First-principles data

r2SCAN + T-matrix and Boltzmann transport run on ZnTe (space group F-43m), Sb on Te's site, charge -1, no free-carrier scattering, 1e20 defects/cm³ (remark: this method missed its lab check on dopants that give free carriers; the defect's scattering is probably a little low; the change in the bonds probably reaches beyond the atoms calculated) finished: lattice thermal conductivity at 200 K = 27.2 W/(m K), lattice thermal conductivity at 400 K = 12.3 W/(m K), lattice thermal conductivity at 600 K = 7.45 W/(m K)
PBEsol (partly with r2SCAN force constants) + T-matrix and Boltzmann transport run on β-SiC, Ca at the C position (Ca_C), q = +2, Ca relaxed off-site, no electron–phonon scattering, defect density 1e20 cm⁻³ (remark: the same calculation in r2SCAN missed its lab check on dopants that give free carriers; the defect's scattering is probably a little low; may not be converged in the phonon mesh; from a small supercell, whose images affect the defect strongly) finished: lattice thermal conductivity at 200 K = 237 W/(m K), lattice thermal conductivity at 400 K = 133 W/(m K), lattice thermal conductivity at 600 K = 97.2 W/(m K)